Simulation summary

r2SCAN+U predicts that lithium nickel fluorosulfate [P$\bar{1}$] has a number of 3d electrons per nickel atom in filled states of 8.2, a Ni 3d-band center vs. VBM (occupied states) of -2.00 eV, a number of 3p electrons per sulfur atom in filled states of 1.2, a S 3p-band center vs. VBM (occupied states) of -6.43 eV, a number of 2p electrons per oxygen atom in filled states of 5.0 and an O 2p-band center vs. VBM (occupied states) of -3.16 eV.
DFT-r2SCAN gives CuMg(SeO$_{3}$)$_{2}$ [C2/m] a net magnetization of 0.0 μB/atom.
r2SCAN+rVV10 predicts that the thallium tantalum bromide TlTaBr$_{6}$ [C2/c] has a cell volume per atom of 32 Å^3/atom.
r2SCAN+U+rVV10 predicts that Hg$_{3}$VS$_{2}$F$_{6}$ [C2/m] has a ΔE$_{hull}$ of 0.0 meV per atom, a mass density of 6.72 g/cm3 and a heat of formation with spin-orbit effects included of -1.849 eV per atom.